Compound, Space group, Method, Ge 4p electron count per atom (filled states), Mean energy of the filled germanium 4p states measured from the valence band edge [eV], O 2p electron count per atom (filled states), Mean energy of the filled oxygen 2p states measured from the valence band edge [eV]
HgHfGeO5, C2/c, DFT-r2SCAN, 1.0, -3.89, 5.0, -2.24